Computed values

At the r2SCAN+rVV10 level, the etch step *ZrF5 + *O + HF(g) + H2O(g) → *ZrF5-F + *O-H + H2O(g) (HF splitting its H-F bond over ZrF5 and O, with H2O as the proton's relay) on fluorinated m-ZrO<sub>2</sub>(-111) with 18.0 F/nm² (1.33 nm² cell) (remark: not checked against measurements; the surface is metastable, as it has a lower form) shows a co-adsorption energy of both molecules before reaction (negative if bound) of -1.78 eV.